Simulation summary

- tetragonal Nb$_2$Co$_2$SiGe (P$\bar{4}$m2): r2SCAN (remark: doubtful) directionally averaged hole effective mass (harmonic mean) 0.572 m₀
- rhombohedral HfSeH$_2$ (R$\bar{3}$m): rev-vdW-DF2 directionally averaged hole effective mass (harmonic mean) 0.503 m₀
- MgHgZn2Te4 (P3m1): SCAN+rVV10 directionally averaged hole effective mass (harmonic mean) 0.170 m₀
- trigonal MgBeZnTe$_3$ (P3m1): PBEsol directionally averaged hole effective mass (harmonic mean) 0.285 m₀, VRH shear modulus G 19.96 GPa, Hill Young's modulus E$_H$ 52.41 GPa, elastic tensor component C$_{11}$ 75.73 GPa, elastic tensor component C$_{12}$ 29.83 GPa
- triclinic Ba$_4$Zn$_4$P$_2$BiSbO$_2$ (P1): LDA (remark: doubtful: the gap is so narrow that the bands may be inverted) directionally averaged hole effective mass (harmonic mean) 0.193 m₀
- rhombohedral Y$_4$Zr$_3$O$_{12}$ (R$\bar{3}$): PBEsol directionally averaged hole effective mass (harmonic mean) 1.049 m₀
- Mg2MnI3Br3 (P1): PBEsol (remark: doubtful) directionally averaged hole effective mass (harmonic mean) 0.953 m₀
- tetragonal Ti$_2$GeO$_6$ (P4$_2$/mnm): LDA+U directionally averaged hole effective mass (harmonic mean) 1.714 m₀